{"formula": "B2 rhodium aluminide", "case": "(110) biaxial strain, ε_∥ = -3%, ε_⊥ = 0", "xc": "HSE03", "density of states within about 0.2 eV of the Fermi level [states/eV per atom]": 0.177, "mean Fermi velocity [10⁵ m/s]": 7.645, "energy relative to the unstrained cell [meV/atom]": 41.43, "mean in-plane stress, positive in tension [GPa]": -18.36}
{"formula": "cubic IrNi", "sg": "Pm-3m", "case": "in the IrAl lattice", "xc": "hybrid DFT (HSE06)", "density of states within about 0.2 eV of the Fermi level [states/eV per atom]": 0.604, "spin polarisation near the Fermi level [%]": -48.41, "largest spin moment on one atom [μB]": 1.309}